{"formula": "NaAuO2 (sodium aurate)", "sg": "No. 63", "xc": "HSE06", "calculated Eg^dir [eV]": 3.525}